DFT results

Within r2SCAN+rVV10, a (011) slab of LaNbO<sub>4</sub> (lanthanum niobium oxide) (C2/c) is found to have a surface energy γ of 1.1 J/m2.
Within r2SCAN+rVV10, CsSc<sub>2</sub>Zr<sub>5</sub>N<sub>8</sub> (cesium scandium zirconium nitride) (P-6m2) is found to have a ρ of 6.28 g/cm³, a cohesive energy (E<sub>coh</sub>) of 6.73 eV/atom and a density of states at the Fermi level of 0.131 per eV per atom.
α-GeSe (Pnma) was studied in vdW-DF-cx, where its ρ equals 5.61 g/cm³ and its energy above the convex hull of competing phases equals 7 meV per atom. Experimentally, it has a density of 5.6 g/cm³ (orthorhombic, 298 K).
intermetallic Zr<sub>2</sub>Ta<sub>4</sub>Ni<sub>6</sub>Al (R-3m) was studied in DFT (r2SCAN), where its shear modulus μ equals 101 GPa and its modulus of elasticity equals 258 GPa.
Within DFT (r2SCAN), NaAl3Si2F18 (P-3m1) is found to have a volume per atom of 14 A^3/atom.
Within hybrid DFT (HSE06), TlZnB<sub>5</sub>O<sub>10</sub> (Ibam) is found to have a calculated smallest valence-to-conduction band separation at the same k-point of 3.99 eV.
Within DFT (r2SCAN), lambda-Ta<sub>2</sub>O<sub>5</sub>(110) surface is found to have a surface energy γ of 0.8 J/m2.
Within DFT (r2SCAN), intermetallic Ta<sub>3</sub>NbNi<sub>2</sub> (Fd-3m) is found to have a magnetization M of 0.0 μ_B/atom.
Within DFT (r2SCAN), Sn<sub>2</sub>GeO<sub>6</sub> (Pbcn) is found to have a formation energy from the elements of -1.8 eV/atom.
PtGe<sub>2</sub>O<sub>6</sub>(211) surface (P4<sub>2</sub>/mnm) was studied in DFT (r2SCAN), where its surface energy γ equals 1.5 J/m2.
Within r2SCAN+U, NiTi(BO<sub>3</sub>)<sub>2</sub> (R-3) is found to have a shear modulus μ of 100 GPa and a modulus of elasticity of 253 GPa.
Within r2SCAN+U, Cr2GeSb4O13 (Cc) is found to have a ρ of 6.05 g/cm³ and a density of states at the Fermi level of 0.141 per eV per atom.
ZrTiSi<sub>3</sub>Se (Cmcm) was studied in DFT (r2SCAN), where its ρ equals 5.03 g/cm³, its energy above the convex hull of competing phases equals 4 meV per atom, its cohesive energy (E<sub>coh</sub>) equals 5.36 eV/atom and its density of states at the Fermi level equals 0.17 per eV per atom.
ScNi4Si (Cmmm) was studied in DFT (r2SCAN), where its volume per atom equals 12 A^3/atom.
GdCu6AlSb6F42 (P-1) was studied in DFT (r2SCAN), where its shear modulus μ equals 11 GPa and its modulus of elasticity equals 27 GPa.
Within DFT (r2SCAN), the (0001) surface of CaHf2ZrN4 (R-3m) is found to have a surface energy γ of 1.7 J/m2.